Compound  Space group  Theory  Remark  Result
Nb<sub>2</sub>O<sub>12</sub>Sr<sub>7</sub>(01-12) slab  R32  DFT-r2SCAN  on (01−12), nearest to O and Sr  ΔE‡_diss(H<sub>2</sub>*, r²SCAN) 0.13 eV; transition-state energy E<sub>TS</sub> for dissociative adsorption of H<sub>2</sub> (r²SCAN) -0.08 eV
Be2B2PN5  C2  DFT-r2SCAN  -  enthalpy of formation -1.13 eV atom⁻¹